First-principles data

transition-state theory on HSE06-D3(BJ)//r²SCAN+rVV10 run on β-Si₃N₄(0001) with respective NH₂ and NH surface densities of 6.0 and 6.0 nm⁻², reaction N-GaEt2* + N2H4 → N-GaEt(NHNH2)* + C2H6 (co-reactant's ligand exchange; following N-H* + GaEt3 → N-GaEt2* + C2H6; the grafted Ga is bonded to one N and one NH2 of the surface), 1.50 nm² supercell (remark: r2SCAN+rVV10 missed its lab check on barriers) finished: log10(k/s⁻¹) from the adsorbed state at 100 °C = -8.9, log10(k/s⁻¹) from the adsorbed state at 200 °C = -4.2, log10(k/s⁻¹) from the adsorbed state at 300 °C = -1.1, log10(k/s⁻¹) from the adsorbed state at 400 °C = 1.0
transition-state theory on r²SCAN+rVV10 run on hydroxylated α-cristobalite SiO₂(101) (single silanols, 4.9 OH/nm²), reaction O-H* + SiH3(NEt2) → O-SiH3* + HNEt2 (first ligand exchange), 1.63 nm² supercell (remark: this method missed its lab check on barriers) finished: log10(k/s⁻¹) from the adsorbed state at 100 °C = 7.3, log10(k/s⁻¹) from the adsorbed state at 200 °C = 8.3, log10(k/s⁻¹) from the adsorbed state at 300 °C = 8.9, log10(k/s⁻¹) from the adsorbed state at 400 °C = 9.4
transition-state theory on HSE06-D3(BJ)//r²SCAN+rVV10 run on otherwise H-covered Ge(001)-2×1, reaction CH3* + H* → CH4(g) (recombinative desorption) at the two atoms of one dimer (Ge-CH3 and Sn-H), 2.56 nm² cell (remark: r2SCAN+rVV10 missed its lab check on barriers; the surface rearranged as it relaxed) finished: log10 of the rate coefficient for crossing the barrier, in s⁻¹, at 300 °C = -4.7, log10 of the rate coefficient for crossing the barrier, in s⁻¹, at 400 °C = -2.0, log10 of the rate coefficient for crossing the barrier, in s⁻¹, at 500 °C = 0.0
transition-state theory on r²SCAN+rVV10 run on otherwise H-covered Si(001)-2×1, reaction GeH3SiH3(g) → GeH3* + SiH3* (dissociative adsorption) at neighbouring atoms of two dimers in one row (bare Si and bare Si), 2.36 nm² cell (remark: this method missed its lab check on barriers) finished: log10(k/s⁻¹) from the adsorbed state at 800 °C = 11.2, log10(k/s⁻¹) from the adsorbed state at 1000 °C = 11.3
transition-state theory on r²SCAN+rVV10 run on bare r-TiO₂(110) (r = rutile), ligand transfer O* + MoF6 → O-MoF5* + F*, which hands F to a top Ti atom (originally bonded to 5 O), 1.15 nm² surface cell (remark: not checked against measurements; a barrierless path may exist; its electronic state is in doubt; sensitive to the slab's thickness) finished: log10(k/s⁻¹) from the adsorbed state at 150 °C = 6.7, log10(k/s⁻¹) from the adsorbed state at 250 °C = 7.7, log10(k/s⁻¹) from the adsorbed state at 350 °C = 8.3
transition-state theory on rev-vdW-DF2//r²SCAN+rVV10 run on hydroxylated α-Al₂O₃ (0001) with terminal and bridging OH densities of 5.1 and 5.1 nm⁻² respectively, reaction O-H* + WF6 → O-WF5* + HF (first ligand exchange), 1.37 nm² supercell (remark: r2SCAN+rVV10 missed its lab check on barriers; a lower path may exist) finished: log10(k/s⁻¹) from the adsorbed state at 300 °C = 7.1, log10(k/s⁻¹) from the adsorbed state at 400 °C = 8.0
transition-state theory on r²SCAN+rVV10 run on clean Cu(111), reaction SiCl4 → SiCl3* + Cl* (dissociative adsorption), 0.88 nm² surface cell (remark: this method missed its lab check on barriers) finished: log10(k/s⁻¹) from the adsorbed state at 300 °C = 6.3, log10(k/s⁻¹) from the adsorbed state at 400 °C = 7.3
transition-state theory on HSE06-D3(BJ)//r²SCAN+rVV10 run on H/Ge(111) at a coverage of one H on every top-layer Ge atom, etch step (*Ge)GeCl3 + HF(g) + H2O(g) → *GeH + GeCl3F(g) + H2O(g) (HF breaking the last Ge-Ge back bond, with H2O as the proton's relay), 1.25 nm² surface cell (remark: r2SCAN+rVV10 missed its lab check on barriers) finished: log10(k/s⁻¹) for barrier crossing from the adsorbed state at 25 °C = -31.8, log10(k/s⁻¹) for barrier crossing from the adsorbed state at 250 °C = -13.2, log10(k/s⁻¹) for barrier crossing from the adsorbed state at 600 °C = -3.2
transition-state theory on r²SCAN+rVV10 run on monoclinic HfO₂(1̄11) ALD starting surface with 2.3 terminal hydroxyls and 2.3 bridging hydroxyls (OH) per nm², reaction O-H* + Ga(NMe2)3 → O-Ga(NMe2)2* + HNMe2 (first ligand exchange), 1.31 nm² surface cell (remark: this method missed its lab check on barriers; the reference surface relaxed to a lower form; the surface rearranged as it relaxed) finished: log10(k/s⁻¹) from the adsorbed state at 100 °C = 8.4, log10(k/s⁻¹) from the adsorbed state at 200 °C = 9.5, log10(k/s⁻¹) from the adsorbed state at 300 °C = 10.2, log10(k/s⁻¹) from the adsorbed state at 400 °C = 10.7
transition-state theory on rev-vdW-DF2//r²SCAN+rVV10 run on hydroxylated β-Ga2O3(010), with 5.8 terminal OH and 5.8 bridging OH per nm², reaction O-GaMe2* + H2O2 → O-GaMe(OMe)* + H2O (oxidant's insertion; following O-H* + GaMe3 → O-GaMe2* + CH4; the grafted Ga is bonded to one O and one OH of the surface), 1.37 nm² cell (remark: not checked against measurements) finished: log10(k/s⁻¹) from the adsorbed state at 300 °C = 5.8, log10(k/s⁻¹) from the adsorbed state at 400 °C = 6.9
transition-state theory on r²SCAN+rVV10 run on hydroxylated rutile SnO₂(110) with 4.7 terminal and 4.7 bridging OH groups per nm², reaction O-GaEt2* + H2O → O-GaEt(OH)* + C2H6 (co-reactant's ligand exchange; following O-H* + GaEt3 → O-GaEt2* + C2H6; the grafted Ga is bonded to one O and one OH of the surface), 1.29 nm² surface cell (remark: this method missed its lab check on barriers; sensitive to the slab's thickness) finished: log10(k/s⁻¹) from the adsorbed state at 300 °C = 2.6, log10(k/s⁻¹) from the adsorbed state at 400 °C = 4.0
transition-state theory on rev-vdW-DF2//r²SCAN+rVV10 run on F/Si₀.₅Ge₀.₅(100)-(2×1) at a coverage of one F on each dimer atom, etch step (*Si)SiF3 + *Ge-F → *Si-*Ge + SiF4(g), where the two that stay were already bonded before the step (SiF4 leaving, with a neighbour's F; once the site has reacted with 2 F2), Si–F = 1.56/1.58/1.60 Å and Si–Si = 2.33 Å at the reacting Si before scission of its 2.33 Å bond, 1.22 nm² supercell (remark: r2SCAN+rVV10 missed its lab check on barriers; one random arrangement of the alloy) finished: log10 rate constant for passage through the transition state (s⁻¹, T = 25 °C) = -2.1, log10 rate constant for passage through the transition state (s⁻¹, T = 250 °C) = 4.3, log10 rate constant for passage through the transition state (s⁻¹, T = 600 °C) = 7.6
transition-state theory on r²SCAN+rVV10 run on clean GaN(000-1)-2×2 with Ga adatoms, reaction B(C2H5)3(g) → B(C2H5)2* + C2H5* (dissociative adsorption; B(C2H5)2 goes to the N rest atom and C2H5 to the Ga adatom) at an adatom and the nearest rest atom (bare Ga and bare N), 1.05 nm² cell (remark: this method missed its lab check on barriers) finished: log10(k/s⁻¹) from the adsorbed state at 700 °C = 11.2, log10(k/s⁻¹) from the adsorbed state at 900 °C = 11.6, log10(k/s⁻¹) from the adsorbed state at 1100 °C = 11.8
transition-state theory on r²SCAN+rVV10 run on bare GaSb(110) surface, reaction Te (adatom) + Sb (top layer) → Te (top layer) + Sb (adatom) (an adatom's exchange into the top layer), 1.58 nm² surface cell (remark: not checked against measurements) finished: log10 of the rate coefficient for crossing the barrier, in s⁻¹, at 400 °C = 7.6, log10 of the rate coefficient for crossing the barrier, in s⁻¹, at 550 °C = 8.5, log10 of the rate coefficient for crossing the barrier, in s⁻¹, at 700 °C = 9.2
transition-state theory on HSE06-D3(BJ)//r²SCAN+rVV10 run on otherwise bare GaSb(110), reaction Al(CH3)2* → AlCH3* + CH3* (decomposition of an adsorbed fragment; the group's CH3 moves to a surface Ga atom that is bonded to its site, and its Al atom bonds to a surface Ga atom that is bonded to its site) at two bonded surface atoms (Ga-CH3 and Sb-Al(CH3)2), 1.58 nm² surface cell (remark: r2SCAN+rVV10 missed its lab check on barriers; the surface rearranged as it relaxed) finished: log10 k (s⁻¹) for barrier crossing from the initial state of the path, 400 °C = 7.8, log10 k (s⁻¹) for barrier crossing from the initial state of the path, 550 °C = 8.6, log10 k (s⁻¹) for barrier crossing from the initial state of the path, 700 °C = 9.2
transition-state theory on rev-vdW-DF2//r²SCAN+rVV10 run on TiN(111), with a full layer of NH in the places of the next N, reaction N-H* + SiH2(NEt2)2 → N-SiH2(NEt2)* + HNEt2 (first ligand exchange), 0.93 nm² cell (remark: r2SCAN+rVV10 missed its lab check on barriers; a higher saddle may lie on the way; crowded by its periodic images; the products lie above the transition state) finished: log10(k/s⁻¹) from the adsorbed state at 100 °C = -0.2, log10(k/s⁻¹) from the adsorbed state at 200 °C = 2.4, log10(k/s⁻¹) from the adsorbed state at 300 °C = 4.0, log10(k/s⁻¹) from the adsorbed state at 400 °C = 5.2